First-principles data

Sr6AuN (space group C2/m), S substituting for N, 1 in 4; MS-PBEl; density of states within about 0.4 eV of the Fermi level: 0.771 states/eV per atom